Calculated properties

| Compound | Symmetry | Case | Theory | Remark | Result |
|---|---|---|---|---|---|
| tetragonal Li5Cl4Br | I4/mmm, no. 139 | neutral Li monovacancy (VLi) (next to 6 Cl), 50-atom host supercell | GGA-PBEsol | - | average outward relaxation of the first-neighbor shell around the defect 0.102 angstrom; max. displacement of host atoms 0.125 angstrom |
| GaScO3 | C2/m | (001) surface, 11.7 Å film | LDA | - | calculated Eg 2.36 eV |
| iridium dioxide | - | thin film exposing the (100) face, ca. 11 Å thick | GGA-PBEsol | - | work function 6.14 eV |
| Al4InGaSe6 | - | isolated sheet | GGA-PBE | doubtful | ionization energy 5.91 eV |
| Pb3CdTe4 | C2/m | (100) surface, 14.6 Å film | r²SCAN | - | ionization energy 4.28 eV |
| In10AlGaTe12 | - | isolated sheet | GGA-PBEsol | - | me* 0.21 m0 |
| rhombohedral Cd2InGa3O8 | R-3m, no. 166 | neutral Cd antisite on the Ga site (CdGa), 28-atom host supercell | PBE0 | doubtful: differences from other cells or methods may come from unequal k-meshes, smearings or other settings | calculated widest band gap in the vicinity of the Fermi level 1.377 eV; calculated HOMO-LUMO gap 0.669 eV; net spin magnetisation per cell 1 μ_B; highest spin moment of any atom 0.209 μ_B |
| orthorhombic Ni3Sn (100) | Pmmn, no. 59 | d_slab = 8.4 Å | GGA-PBEsol | doubtful | DOS within ~0.2 eV of EF 0.973 states/eV per atom |
| trigonal HfSSe | P3m1, no. 156 | isolated sheet, 1-layer slab | LDA | doubtful | ionization energy 5.78 eV |
| CoNi4 | C2/m | (001) surface, 5.2 Å film | GGA-PBEsol | - | net magnetic moment μ 0.90 μB per atom |
| monoclinic NbW2MoSi8 | P2/m, no. 10 | neutral W monovacancy (VW) (site 1 of 2), 24-atom host supercell | LDA | - | average outward relaxation of the first-neighbor shell around the defect -0.036 angstrom; max. displacement of host atoms 0.057 angstrom |
| 4H-cadmium(II) iodide | - | isolated sheet, 3 monolayers | r²SCAN+D4 | - | electron affinity 3.87 eV |
| trigonal TaSi3C4 | P3m1, no. 156 | substitutional vanadium on the Ta site, 1/4 substitution | GGA-PBE | - | substitutional energy -0.26 eV |
| rhombohedral InSbSe3 | R3m, no. 160 | isolated sheet, 1-layer slab | r²SCAN+D4 | doubtful | electron affinity 5.07 eV |
| orthorhombic Zr2HfTiO8 | Immm, no. 71 | - | GGA-PBEsol | - | calculated widest band gap in the vicinity of the Fermi level 2.553 eV; calculated HOMO-LUMO gap 2.553 eV |
| monoclinic SnGeSi4O12 | C2, no. 5 | - | PBE+D3 | - | heat of formation -2.28 eV atom⁻¹ |
| orthorhombic iridium monosilicide | - | - | GGA-PBE | - | DOS within ~0.2 eV of EF 0.401 states/eV per atom |
| PbCdTe2 | R3m | sheet, 1 layer | PBE+D3(BJ) | - | energy of cleavage 0.33 J/m^2 |
| mercuric sulfide | - | thin film exposing the (110) face, ca. 12 Å thick | HSE06@PBE | - | electron affinity 4.95 eV |
| orthorhombic TiGeSi (010) | Imm2, no. 44 | d_slab = 3.5 Å | r²SCAN | doubtful: it includes the strain energy of another functional's geometry | surface energy 1.24 J/m^2 |
| TiSiC2 | R3m | (11-20) surface, 8.0 Å film | GGA-PBE | - | ionization energy 4.23 eV |
| BaYAs | I4/mmm | (100) surface, 6.7 Å film | GGA-PBE | - | surface energy 0.24 J/m^2 |
| Ga2Al2N3P | P3m1 | - | LDA | - | DOS within ~0.4 eV of EF 0.063 states/eV per atom |
| cubic Mo6PtAl | Pm-3, no. 200 | neutral Pt monovacancy (VPt), 32-atom host supercell | GGA-PBEsol | - | DOS within ~0.4 eV of EF 0.746 states/eV per atom |